Simulation summary

crystal & symmetry & case & theory & theoretical energy band gap [eV] \\
\hline
AlIn$_{5}$N$_{3}$P$_{3}$ & P3m1 & - & r2SCAN & 0.00 \\
LuO$_{4}$Y & Cm & - & DD-RSH-CAM & 7.33 \\
Ir1 Ni1 Pd2 Si4 & Pm & - & PBEsol & 0.00 \\
C$_{6}$H$_{14}$N$_{4}$O$_{4}$Te$_{2}$ & P$\bar{1}$ & - & r2SCAN0 & 3.50 \\
S$_{2}$Se$_{2}$Y$_{3}$ & C2/m & - & r2SCAN & 0.00 \\
Fe$_{2}$GeMn$_{2}$Sc$_{4}$Si$_{3}$ & Pm & biaxial ε$_{∥}$ = -3%, (010) plane & HSE12 & 0.00 \\
Li$_{6}$Si & R$\bar{3}$m & - & r2SCAN & 0.00 \\
CsMgAlP2 & C2/m & on the lattice of CsCdAlP2 & HSEsol & 2.20 \\